First-principles data

| Formula | Case | Method | Remark | Result |
|---|---|---|---|---|
| elementary step H2O* + I* → HI* + OH* on Co/Si-terminated CoSi2(110) | - | r2SCAN+rVV10//rev-vdW-DF2 | not checked against measurements | reaction energy relative to isolated adsorbed species, without coadsorbate interactions 0.64 eV |
| reaction MoCp2* → Mo(cyclo[CCHCHCHCH])(Cp)* + H* on Si-terminated Mo5Si3(110) | - | rev-vdW-DF2 | this method puts whole depositions too far uphill | reaction energy relative to isolated adsorbed species, without coadsorbate interactions -0.77 eV |
| CH3C(CH2)N* → CH2C(CH2)N* + H* step on the (001) face of Al/Cu-terminated η2-CuAl, indexed with b < c < a | - | RPBE//rev-vdW-DF2 | not checked against measurements | reaction energy relative to isolated adsorbed species, without coadsorbate interactions 0.36 eV |
| the reaction SiCH3* + H* → CH4* + Si* on Si/Ti-terminated C54-TiSi2(131) (axes a < b < c) | - | optB88-vdW//rev-vdW-DF2 | not checked against measurements | reaction energy relative to isolated adsorbed species, without coadsorbate interactions -0.27 eV |
| the reaction N2H4* → 2 NH2* on Mo(321) precovered with 12.6 NH per nm² | 1.11 nm² cell | optB88-vdW//rev-vdW-DF2 | not checked against measurements | reaction energy relative to isolated adsorbed species, without coadsorbate interactions -3.94 eV |
| bare rutile TiO2(110) | reaction Si2Cl6 → SiCl3* + SiCl3* (dissociative adsorption; SiCl3 = trichlorosilyl), 1.15 nm² cell | RPBE//r2SCAN+rVV10 | not checked against measurements; sensitive to the slab's thickness | reaction energy from separated reactants to product 0.74 eV |
| acac ligand loss from adsorbed Ir(acac)(CO)2 to give Ir(CO)2* and acac* on Ir(100) | acac: acetylacetonate | optB88-vdW//rev-vdW-DF2 | this method puts whole depositions too far uphill | reaction energy relative to isolated adsorbed species, without coadsorbate interactions -0.54 eV |
| reaction Si2H6* → 2 SiH3* on Si-terminated IrSi(011) (axes b < a < c) precovered with 5.1 F per nm² | 1.57 nm² cell | rev-vdW-DF2 | not checked against measurements; an adsorbed state may be short-lived; it may split as it lands | reaction energy relative to isolated adsorbed species, without coadsorbate interactions -2.51 eV |